Computed values

| Formula | Space group | Theory | Result |
|---|---|---|---|
| TaNb<sub>3</sub>P<sub>4</sub> | Cm | r²SCAN | mass density 7.865 g/cm³; mean nearest-neighbour distance 2.508 Å; lattice parameter a 6.397 Å; cell parameter along the b axis 8.654 Å; c 4.729 Å; lattice parameter β (conventional cell) 109.7 deg |
| CsKMg<sub>2</sub>SbAs | Imm2 | HSE | mass density 3.533 g/cm³; mean nearest-neighbour distance 3.054 Å; lattice parameter a 6.690 Å; cell parameter along the b axis 6.723 Å; c 17.45 Å; average nearest-neighbor distance around Sb (CN = 4) 2.928 Å |
| Ir6NiRu | Cmmm | r²SCAN | mass density 19.75 g/cm³; mean nearest-neighbour distance 2.685 Å; average nearest-neighbor distance around Ni (CN = 12) 2.690 Å; average nearest-neighbor distance around Ru (CN = 12) 2.694 Å |
| BaCaMnCoO<sub>5</sub> | I4/mmm | r²SCAN | mass density 5.520 g/cm³; mean nearest-neighbour distance 2.058 Å; lattice parameter a 5.499 Å; c 14.78 Å; average nearest-neighbor distance around Mn (CN = 5) 1.917 Å; average nearest-neighbor distance around Co (CN = 5) 1.984 Å |